Simulation summary

According to r2SCAN, NbRuRhGa [I-4m2] has a Nb 4d partial density of states at the Fermi level per eV per Nb atom of 0.34, a Ru 4d partial density of states at the Fermi level per eV per Ru atom of 0.32, a Rh 4d partial density of states at the Fermi level per eV per Rh atom of 0.29, a Ga 4s partial density of states at the Fermi level per eV per Ga atom of 0.014 and a Ga 4p partial density of states at the Fermi level per eV per Ga atom of 0.14.